First-principles data

Compound	Space group	Method	Calculated smallest direct gap [eV]	Calculated energy gap including spin-orbit interaction [eV]
Mg$_2$Hf$_5$O$_{12}$	P1, no. 1	HSE06	6.15	6.10